Cd3O2S (space group Cc), free holes by r2SCAN+SOC (remark: The undoped crystal's own electrons and holes change the coefficient by 10 μV/K or more up to 10¹⁹ per cm³ at 600 K and up to 10²⁰ at 900 K, and the second set's often at heavier doping and lower temperature too. Those values, of which some even have their sign reversed, hang on the gap, and on giving electrons and holes the same relaxation time. r2SCAN usually makes a gap too narrow. HSE06 gives these bands a gap of 1.14 eV) => Seebeck coefficient α for a doping density of 1e+18/cm³ at room temperature 545 μV K⁻¹, Seebeck coefficient α for a doping density of 1e+19/cm³ at room temperature 351 μV K⁻¹, Seebeck coefficient α for a doping density of 1e+20/cm³ at room temperature 181 μV K⁻¹, Seebeck coefficient α for a doping density of 1e+21/cm³ at room temperature 93 μV K⁻¹